DFT results

At the r2SCAN+rVV10 level, P4/nmm NdSF(001) on I-4 Cu2ZnSnS4(001), fit 2 shows a minimum distance across the interface d_min of 2.45 Å.